- Tl3LuCd4Zn6Mn2Sc2S18 (R-3m): r2SCAN ΔH_f -1.15 eV/atom
- Sr3Y2Sb4 (P1): r2SCAN ΔH_f -1.25 eV/atom
- double perovskite LiLa2MoO6: HSE06 ΔH_f -2.85 eV/atom
- monoclinic Zn2Al2O5 (P21): r2SCAN ΔH_f -2.54 eV/atom
- orthorhombic Li12Ba6Fe6InAl5As16P2 (Pmm2): r2SCAN ΔH_f -0.84 eV/atom
- C-type GaP3O9 (Cc): r2SCAN ΔH_f -2.29 eV/atom
- orthorhombic InNbTe3 (Pnma): r2SCAN+rVV10 ΔH_f -0.35 eV/atom
- InMo3N5 (P31m): r2SCAN ΔH_f -0.38 eV/atom